Computed values

At the rev-vdW-DF2//r2SCAN+rVV10 level, tricarbonyl(2,3-dimethylbutadiene)ruthenium adsorbed on a full inhibitor layer of (dimethylamino)trimethylsilane (bound by SiMe3(NMe2) → SiC5H14N* + ½ H2; 1.9 per nm²), less one molecule per cell, on Ru(0001) (clean surface) (1.57 nm² surface unit cell) (remark: not checked against measurements) shows a molecular adsorption energy (negative if bound) of -3.62 eV.